Calculated properties

PBEsol gives Mn2OsSi in Pmmm (+2.4% biaxial strain in the (100) plane) (remark: doubtful) a longest center-to-vertex distance in the Os coordination polyhedron of 2.536 Å and a strain perpendicular to the (100) plane of -1.965 %.